DFT results

amorphous SiO2 with 4.1 OH per nm², surface O atom (bonded to Si, and to Sn of the adsorbate; 0.4 Å below the adsorbate-free surface's top heavy atom; one of 3 alike) beside the adsorbed product of the step O-H* + (O)2Sn(NMe2)2* → (O)3Sn(NMe2)* + HNMe2 (earlier: Sn(NMe2)4 binds at O-H and loses NMe2 as HNMe2, then the grafted group loses NMe2 as HNMe2 to another O-H), coverage 0.69 per nm²; r²SCAN+rVV10 (remark: one small patch, and a learned potential made the glass; the surface is metastable, as it has a lower form; the product may have lower forms); bond length O-Si: 1.62 Å; bond length O-Sn (to the adsorbate): 1.98 Å